Calculated properties

* wurtzite ZnO (P63mc), Cu on Zn's site next to a vacancy of Zn, charge -2, spin 1/2, about Cs symmetry, nucleus: O with 1 Cu at 1.82 Å and 2 Zn at 1.88 Å, 1.82 Å from the atom with the most spin: HSE principal ¹⁷O hyperfine value (smallest in size) -3.81 MHz, principal ¹⁷O hyperfine value (middle in size) -4.54 MHz, principal ¹⁷O hyperfine value (largest in size) -62.1 MHz, core-polarization part of the isotropic ¹⁷O hyperfine coupling 15.8 MHz
* theta-Al2O3 (C2/m), vacancy of Al next to a vacancy of O, charge +1, spin 1, on the Al site with 4 O at a mean 1.77 Å and the O site with 3 Al at a mean 1.83 Å, about C1 symmetry, nucleus: O with 3 Al at 1.79 to 1.93 Å, 3.07 Å from the atom with the most spin: HSE principal ¹⁷O hyperfine value (smallest in size) 14.9 MHz, principal ¹⁷O hyperfine value (middle in size) 15.6 MHz, principal ¹⁷O hyperfine value (largest in size) -106 MHz, core-polarization part of the isotropic ¹⁷O hyperfine coupling 34.2 MHz
* InGaZnO4 (P2/m), Co on Ga's site, Ga and Zn ordered in rows, charge 0, spin 2, about Cs symmetry, nucleus: O with 1 Co at 1.87 Å, 1 Ga at 1.89 Å and 1 Zn at 2.01 Å, 1.87 Å from the atom with the most spin, mean of 2 alike: HSE principal ¹⁷O hyperfine value (smallest in size) -11.8 MHz, principal ¹⁷O hyperfine value (middle in size) -14.8 MHz, principal ¹⁷O hyperfine value (largest in size) -23.3 MHz, core-polarization part of the isotropic ¹⁷O hyperfine coupling 6.54 MHz
* baddeleyite-type hafnium(IV) oxide, Mn_Hf, charge 0, spin 3/2, about C1 symmetry, nucleus: O with 1 Mn at 1.86 Å and 2 Hf at 2.08 to 2.09 Å, 1.86 Å from the atom with the most spin: HSE principal ¹⁷O hyperfine value (smallest in size) -3.55 MHz, principal ¹⁷O hyperfine value (middle in size) -7.36 MHz, principal ¹⁷O hyperfine value (largest in size) 13.7 MHz, core-polarization part of the isotropic ¹⁷O hyperfine coupling -2.93 MHz
* α-quartz silicon(IV) oxide, B_Si–N_O complex, charge 0, spin 1, about C1 symmetry, nucleus: O with 1 B at 1.42 Å and 1 Si at 1.60 Å, 2.43 Å from the atom with the most spin: HSE (remark: the ground state is unsure; HSE06, which gave the structure, may spread the hole too far) principal ¹⁷O hyperfine value (smallest in size) -2.22 MHz, principal ¹⁷O hyperfine value (middle in size) -2.45 MHz, principal ¹⁷O hyperfine value (largest in size) -10.7 MHz, core-polarization part of the isotropic ¹⁷O hyperfine coupling 2.21 MHz
* β-Si3N4 (P63/m), C on Si's site next to O on N's site, charge -2, spin 1/2, on the N site with 3 Si at a mean 1.74 Å, about C1 symmetry, nucleus: O with 2 Si at 1.59 to 1.64 Å, part of the defect, 2.4 Å from the atom with the most spin: HSE principal ¹⁷O hyperfine value (smallest in size) -22.4 MHz, principal ¹⁷O hyperfine value (middle in size) -22.9 MHz, principal ¹⁷O hyperfine value (largest in size) -35.6 MHz, core-polarization part of the isotropic ¹⁷O hyperfine coupling 2.62 MHz
* MgO (Fm-3m), C on O's site, charge -1, spin 1/2, about D3d symmetry, nucleus: O with 6 Mg at 2.07 to 2.17 Å, 3.02 Å from the atom with the most spin, mean of 6 alike: HSE principal ¹⁷O hyperfine value (smallest in size) -9.57 MHz, principal ¹⁷O hyperfine value (middle in size) -9.62 MHz, principal ¹⁷O hyperfine value (largest in size) -20.9 MHz, core-polarization part of the isotropic ¹⁷O hyperfine coupling 2.79 MHz
* anatase titanium(IV) oxide, Va_O–Va_Ti complex, charge -1, spin 1/2, about Cs symmetry, nucleus: O with 3 Ti at 1.94 to 1.98 Å, 2.65 Å from the atom with the most spin, mean of 2 alike: HSE (remark: this charge is never the stable one) principal ¹⁷O hyperfine value (smallest in size) -3.69 MHz, principal ¹⁷O hyperfine value (middle in size) -3.94 MHz, principal ¹⁷O hyperfine value (largest in size) -24.5 MHz, core-polarization part of the isotropic ¹⁷O hyperfine coupling 5.73 MHz
* monoclinic hafnium zirconate (#7), Oᵢ, polar orthorhombic phase, Hf and Zr in alternate (001) planes, charge -1, spin 1/2, about C1 symmetry, nucleus: O with 2 Hf at 2.02 to 2.10 Å and 1 Zr at 2.24 Å, 3.92 Å from the atom with the most spin: HSE (remark: this charge is never the stable one) principal ¹⁷O hyperfine value (smallest in size) 0.89 MHz, principal ¹⁷O hyperfine value (middle in size) 1.02 MHz, principal ¹⁷O hyperfine value (largest in size) -8.33 MHz, core-polarization part of the isotropic ¹⁷O hyperfine coupling 2.34 MHz
* bixbyite diindium trioxide (#206), Li_In, charge -1, spin 1/2, on the In site with 6 O at a mean 2.19 Å, about C1 symmetry, nucleus: O with 4 In at 2.16 to 2.28 Å, 2.64 Å from the atom with the most spin: HSE (remark: this charge is never the stable one) principal ¹⁷O hyperfine value (smallest in size) 0.57 MHz, principal ¹⁷O hyperfine value (middle in size) 0.97 MHz, principal ¹⁷O hyperfine value (largest in size) -42.2 MHz, core-polarization part of the isotropic ¹⁷O hyperfine coupling 12.2 MHz
* rutile tin(IV) oxide, Si_Sn, charge +1, spin 1/2, about C2v symmetry, nucleus: O with 1 Si at 1.82 Å and 2 Sn at 2.12 to 2.14 Å, 2.64 Å from the atom with the most spin, mean of 4 alike: HSE principal ¹⁷O hyperfine value (smallest in size) 2.07 MHz, principal ¹⁷O hyperfine value (middle in size) 2.18 MHz, principal ¹⁷O hyperfine value (largest in size) -12.4 MHz, core-polarization part of the isotropic ¹⁷O hyperfine coupling 3.82 MHz
* monoclinic zirconium(IV) oxide (#14), C_O–Hᵢ complex, charge 0, spin 1/2, on the O site with 3 Zr at a mean 2.09 Å, about C1 symmetry, nucleus: O with 4 Zr at 2.14 to 2.27 Å, 2.63 Å from the atom with the most spin: HSE (remark: this charge is never the stable one) principal ¹⁷O hyperfine value (smallest in size) -3.96 MHz, principal ¹⁷O hyperfine value (middle in size) -4.04 MHz, principal ¹⁷O hyperfine value (largest in size) -16.5 MHz, core-polarization part of the isotropic ¹⁷O hyperfine coupling 3.16 MHz
* tetragonal strontium titanium trioxide (#140), Va_Ti, charge -3, spin 1/2, about C1 symmetry, nucleus: O with 2 Ti at 1.88 to 2.05 Å and 2 Sr at 2.58 to 2.60 Å, 2.79 Å from the atom with the most spin: HSE (remark: this charge is never the stable one; some of the distortion may be the host's own) principal ¹⁷O hyperfine value (smallest in size) -0.08 MHz, principal ¹⁷O hyperfine value (middle in size) 0.69 MHz, principal ¹⁷O hyperfine value (largest in size) -9.07 MHz, core-polarization part of the isotropic ¹⁷O hyperfine coupling 2.27 MHz